Simulation summary

1. LiSr<sub>2</sub>IO<sub>6</sub> (No. 12): r²SCAN average Bader volume of Li 3.0 Å³, average Bader volume of Sr 16.0 Å³, average Bader volume of I 8.0 Å³, average Bader volume of O 13.5 Å³
2. thallium plutonium tin bromide TlPuSn<sub>2</sub>Br<sub>8</sub> (No. 10): r²SCAN+rVV10 shifted to the HSE06 gap refractive index n for 589 nm light polarised at 40° to the c axis 2.09, refractive index along the b axis at 589 nm 2.10, refractive index at 589 nm in a direction 40° from the a axis 2.14
3. thallium strontium manganese bromide TlSrMn<sub>2</sub>Br<sub>8</sub> (No. 147): r²SCAN+U+rVV10 ΔE<sub>f</sub> -1.25 eV atom⁻¹
4. intermetallic YSc<sub>2</sub>In (No. 123): r²SCAN In 5p PDOS per atom integrated over occupied states 2.8, DOS-weighted average of E − E<sub>F</sub> over occupied In 5p states -1.81 eV
5. lanthanum sulfide La<sub>2</sub>S<sub>3</sub> (No. 12): r²SCAN+rVV10 shifted to the HSE06 gap n(589 nm, E ⊥ ab) 2.38, refractive index along the b axis at 589 nm 2.43, refractive index for 589 nm light polarised parallel to the a-axis 2.44 [experiment: La2S3 (γ, Th3P4-defect structure, I-43d): refractive index 2.8 (at 550 nm)]
6. mercury gallium aluminum telluride HgGaAlTe<sub>4</sub> (No. 82): r²SCAN shifted to the HSE06 gap with spin–orbit coupling calculated E<sub>onset</sub> − E<sub>g</sub> 0.13 eV, direct absorption onset at α = 10 μm⁻¹ 2.41 eV, α<sub>dir</sub>(589 nm) 2.4 per μm, maximum theoretical PV efficiency for a 0.5-micrometer-thick absorber (direct absorption only) 25.4 %
7. intermetallic Pd<sub>8</sub>AuAl<sub>2</sub> (No. 12): r²SCAN nearest-neighbour Pd–Al distance 2.53 Å, nearest-neighbour Pd–Au distance 2.66 Å
8. tantalum niobium phosphide TaNbP<sub>2</sub> (No. 44): r²SCAN real part ε<sub>1</sub> of the complex permittivity for 633 nm light 13, Im(ε) at 633 nm 20